Calculated properties

Q: What does r2SCAN give for Ti5Si3 (space group P63/mcm) (Mn5Si3-type phase, under pure shear stress on (01-10) along [0001])?
A: The relative change in shear-plane spacing at 21% shear strain is 2.1 %, the relative change in shear-plane spacing at 22.8% shear strain is 2.4 %, the relative change in shear-plane spacing at 24.5% shear strain is 2.6 %, the relative change in shear-plane spacing at 25.4% shear strain is 2.7 %, the relative change in shear-plane spacing at 26.2% shear strain is 2.5 % and the relative change in shear-plane spacing at 28% shear strain is 2.3 %.

Task: estimate the r2SCAN result for Ru2Al3 (space group I4/mmm) (Os2Al3-type phase, under pure shear stress on (010) along [100]) (remark: past the first instability in r2SCAN).
Answer: relative change in shear-plane spacing at 35% shear strain 21.6 %